Ta₅W₄Pt(110) (space group P4/mmm) (6.9 Å thick layer) was studied in EAM (force field), where its surface formation energy equals 2.16 J/m².
Within r2SCAN, Au₄Cu₄In(100) (space group I4/m) (8.0 Å thick layer) is found to have a surface formation energy of 0.92 J/m².
Within N12, RuNi₃Al₄(110) (space group P4/mmm) (4.2 Å thick layer) (remark: doubtful: it includes the strain energy of another functional's geometry) is found to have a surface formation energy of 2.14 J/m².
Within optB86b-vdW, Rb₃RhH₆(110) (space group Fm3̄m) (6.1 Å thick layer) (remark: doubtful: it includes the strain energy of another functional's geometry) is found to have a surface formation energy of 0.41 J/m².
Within SOGGA, Ti₂TaSb(110) (space group P4/mmm) (9.7 Å thick layer) (remark: doubtful: it includes the strain energy of another functional's geometry) is found to have a surface formation energy of 1.77 J/m².
The (101) surface of Sn4SbAs2 (space group I-42m) (10.5 Å film) was studied in HSE12s (remark: doubtful: it includes the strain energy of another functional's geometry), where its surface formation energy equals 0.45 J/m².
Within r2SCAN, V₂WB₆(101̄0) (space group P6/mmm) (18.1 Å thick layer) is found to have a surface formation energy of 2.59 J/m².
BaCuSnSb(001) (space group Cmcm) (12.0 Å thick layer) was studied in HSE06 (remark: doubtful: it includes the strain energy of another functional's geometry), where its surface formation energy equals 0.51 J/m².